First-principles data

Ge3Hf3N8 in R3 by PBEsol -> me* 0.31 m_e
Br3 Pb1 Tl1 in Pm-3m by PBEsol (remark: doubtful) -> me* 0.19 m_e
PtCu3Al8 in C222, -0.75% biaxial strain in the (001) plane by PBEsol -> density of states within about 0.4 eV of the Fermi energy 0.357 states/eV per atom, strain energy 1.077 meV per atom, mean in-plane stress σ∥ (positive = tensile) -1.609 GPa
Cu1 Ga1 In1 O4 in R3m by HSE06 -> total magnetic moment per atom 0.1 μ_B/atom
NaKTa2O6 in R3, at 2 GPa by PBEsol -> average volume per atom 12 Å^3/atom
SbBN2 in P3m1 by PET-OMAD-S (machine-learned potential) -> average volume per atom 11 Å^3/atom
wurtzite MgTe, (11-20)-plane biaxial strain: +1.6% by PET-MAD-S 1.6 (machine-learned potential) -> strain energy 3.020 meV per atom, mean in-plane stress σ∥ (positive = tensile) 0.868 GPa
δ-HfH2 by r²SCAN (remark: without LO-TO splitting) -> highest Γ-point phonon frequency 1288 cm-1
Sn2ScTaO6 in Pmm2 by LDA -> hole effective mass mh* harmonically averaged over directions 0.455 m_e
Cd3 Se1 Te2 in P3m1 by PET-OMAD-S (machine-learned potential) -> ΔEf -0.4 eV per atom
B4 Sc1 Ta1 in Pmmm by PW91 -> density of states within about 0.2 eV of the Fermi energy 0.112 states/eV per atom
Pt3 S1 Se5 in P3m1 by LDA (remark: doubtful: it includes the strain energy of another functional's geometry) -> ΔEf -0.4 eV per atom
Cu2ClI in P3m1 by PBE+D3(BJ) -> hole effective mass mh* harmonically averaged over directions 0.491 m_e
NbV2Si6 in C222, at 6 GPa by TPSS -> density of states within about 0.2 eV of the Fermi energy 0.472 states/eV per atom
Ge2 Si2 Ta1 Ti3 in Pmmm, [010] axis strained uniaxially by +1.5% by r²SCAN -> unit-cell edge length a 3.635 Å, b lattice parameter 4.634 Å, unit cell dimension c 7.451 Å, density ρ 6.958 g/cm³, mean nearest-neighbor separation 2.595 Å, smallest first-neighbour distance of tantalum 2.632 Å
ordered PbSe0.5Te0.5 in R-3m by TPSS -> average volume per atom 32 Å^3/atom
Ge3 N16 Si6 Sn3 in P1, (010)-plane biaxial strain: -2.25% by HSE06@PBE -> computed min. direct gap 4.225 eV
Na2 Nb1 O6 Ta1 in R-3 by r²SCAN (remark: doubtful: it includes the strain energy of another functional's geometry) -> ΔEf -2.9 eV per atom
Ge2 S1 Sn2 Te3 in Cm by LDA -> me* 0.35 m_e
Al1 Cu2 Ga1 O4 in P-3m1 by PBEsol -> average volume per atom 10 Å^3/atom
As4 Mg4 Rb1 Sc1 in P2/m, (001)-plane biaxial strain: +2% by HSE03 -> computed min. direct gap 1.017 eV
H2 Mn1 O2 in C2/m by optB86b-vdW+U -> total magnetic moment per atom 0.0 μ_B/atom
Cl6 Na1 Nb1, 2D slab, both in-plane lattice constants changed by -1.5% by r2SCAN+D3(BJ)-ATM -> ionization potential 8.0 eV
Mn3SO6 in R3 by PET-OMat-S (machine-learned potential) -> isotropic shear modulus μ (Hill approximation) 58.22 GPa, aggregate Young's modulus Y (VRH) 152.2 GPa, C11 264.4 GPa, C12 129.7 GPa, C13 70.55 GPa, C33 167.5 GPa